First-principles data

## TaRuCoAl (F-43m)
r2SCAN meta-GGA results
heat of formation: -0.59 eV per atom

## Ag8InSbBi2 (P-4m2), 1 + 1 superlattice
PET-OMAD-S (machine-learned potential) results
heat of formation: 0.05 eV per atom

## Al3CuPt2Rh2 (Pmm2, #25), (2+2) SL
r2SCAN meta-GGA results
heat of formation: -0.91 eV per atom

## MnNb2Zr (P4/mmm, #123)
DFT (PBEsol) results
mean atomic volume: 16.8 A^3/atom

## BaFeO6RuSr (F-43m, #216), (1+1) SL
PBEsol+U results
remark: not the ground state
average DOS within approximately ±0.4 eV of the Fermi level: 0.388 states/eV per atom
spin polarization P close to the Fermi level: 35.16 %
largest on-site spin moment: 4.003 μB

## Ta3Al (Cmcm)
SCAN+rVV10 results
optical reflectance for 589 nm light: 56.78 %
index of refraction n for 589 nm light: 3.656
optical extinction coefficient at a wavelength of 589 nm: 3.487
index of refraction n for 193 nm light: 1.645
optical extinction coefficient at a wavelength of 193 nm: 2.280

## CdHgPb2S3Se (R3m, #160), (1+1) SL
DFT (PBEsol) results
mean atomic volume: 23.4 A^3/atom

## AlCuPd2 (Pmmm, #47), (3+3) SL
r2SCAN meta-GGA results
mean atomic volume: 13.7 A^3/atom